DFT results

Compound, System, Functional, Mean distance between bonded gadolinium and carbon atoms [angstrom], min. intermol. C-H dist. [angstrom], Shortest intermolecular H···H distance [angstrom], Shortest intermolecular C···C distance [angstrom]
solid Gd(C5H4SiMe3)3 (C5H4SiMe3 has SMILES C[Si](C)(C)c1cc[cH-]c1), "molecular crystal, orthorhombic, Pbca, Z = 8", rev-vdW-DF2, 2.711, 2.69, 2.18, 3.46